SiBrCl2 on (110)-oriented tetragonal MoSi2 with a mixed Mo/Si terminating layer by r2SCAN+rVV10//rev-vdW-DF2 (remark: the same calculation in rev-vdW-DF2 missed its lab check) => formation energy relative to HCl(g), SiH4(g), HBr(g) and H2(g) -4.18 eV
oxygen interstitial defect in amorphous In-Ga-Zn oxide of metal composition In:Ga:Zn = 3:2:1, at a site where it rests at charge 0 as a peroxide ion, with O bonded to In at 2.12 Å, In at 2.18 Å, and O bonded to In at 2.19 Å, In at 2.25 Å by hybrid DFT (HSE06) (remark: a learned potential made the glass; not checked against measurements, and a related check on crystals missed; a single hole may be bound too weakly; one site in one model; includes a lasting rearrangement of the glass) => (0/-) level's depth below the conduction band minimum 0.23 eV, (-/2-) level's depth below the conduction band minimum 0.96 eV, (0/-) level relative to the valence band maximum 2.16 eV, (-/2-) level relative to the valence band maximum 1.42 eV
aluminum nitride, Ca_Al, in its lowest form at each charge by DD-r2SCAN (remark: not checked against measurements) => relaxation volume ΔV_rel of the +1 charge state, Fermi energy at the valence band edge 12.4 Å^3, relaxation volume in charge state +1 with the Fermi level at the conduction band minimum 19.5 Å^3, slope of defect formation energy vs. (001) biaxial tensile strain, charge state +1, Fermi level at VBM -179 meV/%, first derivative of the defect formation energy with respect to tensile strain, [100] uniaxial stress, q = +1, Fermi level pinned at the top of the valence band -64 meV/%
hydroxylated α-Al2O3(0001) slab carrying 15.3 bridging OH groups per square nanometer of surface, surface O atom (bonded to 2 H and 2 Al; donating an H bond to Cl, donating an H bond to O; level with the adsorbate-free surface's top heavy atom) beside intact adsorbed Si2Cl6, coverage 0.73 per nm² by PBEsol ΔSCF on r2SCAN+rVV10 geometries (remark: its lab check passed, but had no case like this; partly dissociated, with a bond stretched by over 18%; a bond of the surface opens) => O 1s XPS binding energy referred to the vacuum level of the surface before adsorption and calibrated to a single measured peak 537.52 eV, O 1s chemical shift referenced to the substrate's own O 1s line 3.18 eV
oxygen vacancy near the Si4O5N2/Si(001) interface, 4.7 Å into the amorphous Si4O5N2 from interface 1, total charge 0, reaction: among the atoms of Si-Si + a free H atom, a step that forms Si-H by RPBE (remark: one path at one site in one model; the start was held apart, and is no minimum; not checked against measurements) => energy of the initial state relative to the neutral site alone and a free H atom 0.22 eV
tetragonal (P42/nmc) ZrO2 co-doped with 6.25 at.% Gd and 6.25 at.% Nb (cation basis), stress-free, one quasi-random Zr28Gd2Nb2O64 cell by hybrid DFT (HSE06) (remark: not checked against measurements) => pseudocubic short-axis length 5.090 angstrom, second-longest pseudocubic lattice parameter 5.103 angstrom, long-axis lattice parameter of the pseudocubic cell 5.217 angstrom
cubic scandium trialuminide (space group Pm-3m), slip by 1/2[1-10] on the (111) plane, between atomic planes 2.34 Å apart, under 2% tensile biaxial strain in the plane by DFT (r2SCAN) => Burgers vector magnitude of the slip 2.948 angstrom
gaseous C2F5Br, name: bromopentafluoroethane by ωB97M-V//ωB97X-D3(BJ) (remark: not checked against measurements; spin-contaminated) => vertical detachment energy of the anion 3.15 eV
metathesis reaction In(CH3)3 + BH3 → InH(CH3)2 + BH2CH3 in the gas phase by PBE0-D3(BJ)//ωB97X-D3(BJ) (remark: not checked against measurements) => ΔrH(298 K) -40.4 kJ mol⁻¹
α-quartz silica (space group P3_221), H_i-Mg_Si associate, net spin 1 μB at charge -2 and 0 μB at charge -3 by DD-r2SCAN (remark: one charge is never the lowest (negative U); the pair isn't bound at some charges; an unsure charge correction; such values missed their lab check) => Franck-Condon photoionization energy for electron release from charge -3 6.00 eV, vertical photoluminescence energy for hole capture at charge -3 4.58 eV
bare monoclinic HfO2(-111), F atom (bonded to C, and to Hf of the surface) of intact adsorbed hexafluoroacetylacetone (enol), coverage 0.76 per nm² by r2SCAN+rVV10 (remark: at best metastable, as a reacted form is lower) => F-C bond distance 1.39 angstrom, length of the F-Hf bond to the substrate 2.71 angstrom, z coordinate relative to the highest non-hydrogen atom of the slab without adsorbate 1.5 angstrom
bare Cu(111) surface, reaction OctPO3H2 → C8H18O3P* + H* (by C-H scission; OctPO3H2 = octylphosphonic acid), 1.48 nm² cell by r2SCAN+rVV10 (remark: crowded by its periodic images) => Bader charge of the reacting C atom at the transition state -0.19 e, Bader charge of the reacting H atom at the transition state -0.14 e
surface step CHCHCHCHCCHC* + O* → CCHCHCHCCHC* + OH* on the (111) face of rhodium by optB88-vdW//rev-vdW-DF2 (remark: the same calculation in rev-vdW-DF2 missed its lab check) => activation barrier with respect to the separately adsorbed reactants 1.49 eV
aqueous cleavage of the Si-O bond of SiF3-OB(OH)3⁻ (a cluster model of borosilicate glass) by HF with H3O⁺, 3 further explicit waters, etchant at 1 mol/L, its parts already together, associative path by r2SCAN-D4/SMD//B3LYP-D4 (remark: this method missed its lab check) => Gibbs free energy barrier at 25 °C (largest rise from the reactants or any preceding minimum) 29.5 kJ mol⁻¹, log₁₀(k_TST/s⁻¹) per bond (25 °C, [preassociated etchant] = 1 M) 7.6
hexagonal lanthana (space group P-3m1), Co_i, in the lowest form on its migration path by hybrid DFT (HSE06) (remark: a rival form or path lies close; the supercell may bias an open shell's anisotropy; not checked against measurements) => minimum principal component of the elastic dipole tensor for q = 0 (positive = expansive) 14.1 eV, intermediate eigenvalue of the elastic dipole tensor in charge state 0 (positive for lattice expansion) 16.4 eV, maximum eigenvalue of the elastic dipole tensor Pij for q = 0 (positive = expansive) 21.4 eV
amorphous Ga-Zn mixed oxide with a molar Ga-to-Zn ratio of 2:1, Ga atom (neighbours O at 1.81, 1.83 and 1.90 Å; nearest metal Ga at 3.06 Å; 2.05 Å from the defect) with the most spin in its sphere at an O vacancy holding one H (charge 0; as H on metal; the missing O was bonded to 3 Ga; nearest metals Ga at 1.6 Å, Ga at 2.1 Å, Ga at 2.1 Å, Zn at 3.4 Å and Ga at 3.5 Å) by DFT (r2SCAN) (remark: a learned potential made the glass; this form is never the stable one in HSE06) => s-projected atomic spin population (PAW sphere) 0.056 electrons, p contribution to the atom's net spin in its projector augmented-wave (PAW) sphere 0.074 electrons, local d spin magnetization in the PAW sphere 0.011 electrons
iron–cadmium neutral-atom pair in isolation, lowest electronic state found, head-on collision, by centre-of-mass energy by scalar-relativistic LDA (remark: not checked against measurements) => distance of closest approach r0 at E = 1000 eV 0.607 angstrom, distance of closest approach r0 at E = 3000 eV 0.4325 angstrom
tetragonal (P42/nmc) ZrO2 with Ga on 3.12% of the cation sites and F on 1.56% of the anion sites, stress-free, one quasi-random Zr31GaO63F cell by DFT-PBEsol (remark: not checked against measurements) => pseudocubic short-axis length 5.067 angstrom, second-longest pseudocubic lattice parameter 5.067 angstrom, long-axis lattice parameter of the pseudocubic cell 5.186 angstrom
NH2 adsorbate layer on the mixed Si–Ti termination of C54 TiSi2(131) (axis convention a < b < c), 1.11 nm² cell by optB88-vdW//rev-vdW-DF2 (remark: not checked against measurements; the surface itself rearranges; at best metastable in rev-vdW-DF2) => ΔEf per adsorbate at 14.5 nm^-2 vs. NH3(g) and H2(g), mean -0.29 eV
low-density amorphous InGaZnO4 (5.53 g/cm³), O atom (bonded to 2 In, 1 Ga and 1 Zn; to 2 In and 1 Ga without the defect; 3.43 Å from the defect) at an O vacancy holding one H (charge +1; as H on metal; the missing O was bonded to 3 Ga and 1 Zn; nearest metals Ga at 2.1 Å, Zn at 2.2 Å, Ga at 2.4 Å, Ga at 2.5 Å and Ga at 3.1 Å) by LAK on r2SCAN geometries (remark: such values missed their lab check; a learned potential made the glass; the structure isn't a minimum in HSE06) => NQCC C_Q for ¹⁷O 3.09 MHz
180° domain wall on the (21-30) plane in wurtzite Al0.417Ga0.583N, an IDB* with a kink every 2½ cells, whose step moves those kinks, one random arrangement of 216 sites by r2SCAN on r2SCAN+rVV10 geometries (remark: not checked against measurements) => γDW 350 mJ/m²
a 3-atom Au cluster on Ru(0001), lowest form found, unreacted with the surface by r2SCAN+rVV10 (remark: this method missed its lab check; the program warned about an electronic state) => binding energy per atom relative to isolated adatoms (positive = bound) 0.11 eV, adatom detachment energy (one atom, final state an isolated adatom) 0.23 eV, energy per atom relative to the bulk metal -0.05 eV, Eb = (E_slab + n E_atom − E_cluster/slab)/n 3.87 eV
[Zr(C2O4)(OH)2(H2O)3](aq), pentagonal bipyramidal, singlet, ligand bound by 2 carboxyl O; ligand, in any protonation state: oxalate by ωB97M-V/SMD//B3LYP-D4 with no outer waters => IAO partial charge of Zr 1.75 e, intrinsic atomic orbital charge on the oxalate ligand -1.39 e, average IAO charge per water ligand 0.18 e, average IAO charge per hydroxide ligand -0.45 e, intrinsic atomic orbital (IAO) charge of the most positive hydrogen 0.443 e
gaseous (CH3)2NNH2 by ωB97X-D3(BJ) => μ 1.70 D